Computed values

r²SCAN predicts that Li2NpS3 in C2/m, monoclinic has a theoretical direct band gap of 1.22 eV and a theoretical band gap in the presence of spin-orbit coupling of 1.05 eV.
r²SCAN gives CsAgPtF6 in P312 a theoretical minimum direct band gap with spin-orbit coupling of 2.72 eV.
HSE06 predicts that C12H8CuI2N2O4 in P2_1/c, monoclinic has a theoretical direct band gap of 3.40 eV and a theoretical band gap in the presence of spin-orbit coupling of 3.35 eV.
r2SCAN+U gives MnHfV2O6 in P1, triclinic a Mn 3d electron count per atom (filled states) of 5.2, a Mn 3d-band center vs. VBM (occupied states) of -2.93 eV, a Hf 5d electron count per atom (filled states) of 1.7, a Hf 5d-band center vs. VBM (occupied states) of -5.31 eV, a V 3d electron count per atom (filled states) of 3.1 and a V 3d-band center vs. VBM (occupied states) of -2.50 eV.
r²SCAN gives Hf2ZrTaCo8 in R3m, rhombohedral an EFG tensor eigenvalue Vzz for Zr of 1.63 ×10²¹ V/m², a (Vxx − Vyy)/Vzz at the Zr site of 0.00, an absolute value of the nuclear quadrupole coupling constant of zirconium of 6.92 MHz, a highest pure quadrupole resonance frequency of zirconium of 2.08 MHz, an EFG tensor eigenvalue Vzz for Ta of -0.78 ×10²¹ V/m² and a (Vxx − Vyy)/Vzz at the Ta site of 0.00.
r²SCAN gives FeCuZn4 in Cmmm, orthorhombic a lightness in the CIE L*a*b* color space of 80, a CIE a* of 0.00, a yellowness (b*) of -2 and a C* value in CIELAB color space of 2.
r²SCAN predicts that BaLaGe in P4/nmm, tetragonal has an absolute value of the nuclear quadrupole coupling constant of lanthanum of 56.2 MHz, a highest pure quadrupole resonance frequency of lanthanum of 12.0 MHz, an EFG tensor eigenvalue Vzz for Ge of 1.43 ×10²¹ V/m², a (Vxx − Vyy)/Vzz at the Ge site of 0.12, an absolute value of the nuclear quadrupole coupling constant of germanium of 6.80 MHz and a highest pure quadrupole resonance frequency of germanium of 1.13 MHz.
r2SCAN+rVV10 predicts that Cs3Tl3GeBr8 in R-3m, rhombohedral has an electron effective mass in the ab plane of 0.75 m₀ and an effective electron mass in the c direction of 0.49 m₀.
r²SCAN predicts that Zn2GeF8 in C2/m, monoclinic has a mean net atomic charge of Zn from Bader analysis of 1.55 e, a mean net atomic charge of Ge from Bader analysis of 2.83 e and a mean net atomic charge of F from Bader analysis of -0.74 e.
r2SCAN+U predicts that AgFe(SeO4)2 in C2/m, monoclinic has an elastic stiffness constant C11 of 79.3 GPa, an elastic stiffness constant C12 of 44.7 GPa, an elastic stiffness constant C13 of 26.0 GPa, an elastic stiffness constant C22 of 164 GPa, an elastic stiffness constant C23 of 42.3 GPa and an elastic stiffness constant C33 of 60.1 GPa.
r²SCAN predicts that LaOSe in Cmce, orthorhombic has a La 5d electron count per atom (filled states) of 1.2, a La 5d-band center vs. VBM (occupied states) of -4.08 eV, a La 4f electron count per atom (filled states) of 0.2, a La 4f-band center vs. VBM (occupied states) of -3.29 eV, an O 2p electron count per atom (filled states) of 4.7 and an O 2p-band center vs. VBM (occupied states) of -3.93 eV.
r²SCAN predicts that MoNi2Si2 in P4/mbm has a free-carrier plasma frequency of 2.85 eV, a root-mean-square Fermi velocity of 5.65 ×10⁵ m/s, an interconnect figure of merit ρλ of 34.7 ×10⁻¹⁶ Ω m², a lowest free-carrier plasma energy of 2.18 eV, a highest plasma frequency ωp in any direction of 3.85 eV and a ρλ along the most favorable axis of 19.7 ×10⁻¹⁶ Ω m².